Calculated properties

| Formula | Space group | Case | Method | Remark | Surface energy [J/m²] |
|---|---|---|---|---|---|
| G-phase Ti$_6$Co$_7$Al$_{16}$ (311) surface | - | - | r²SCAN | - | 2.16 |
| Tl3NbSe4 | I-43m | (100) surface | r2SCAN+rVV10 | - | 0.30 |
| La$_2$Sn$_2$O$_7$ pyrochlore (210) surface | - | - | r²SCAN | may be polar | 1.74 |
| Zr$_6$ON$_2$ (013) surface | #58 | - | r²SCAN | - | 2.45 |
| BaAg$_2$MnV$_2$O$_8$ (0001) surface | #147 | - | r2SCAN+U | may be polar | 1.46 |
| MnPd$_4$Au$_3$ (116) surface | #139 | - | r²SCAN | - | 1.40 |
| Zr$_2$Se$_3$ (131) surface | #12 | - | r2SCAN+rVV10 | - | 0.72 |
| Sr$_2$Rh$_2$Al (110) surface | #15 | - | r²SCAN | - | 0.88 |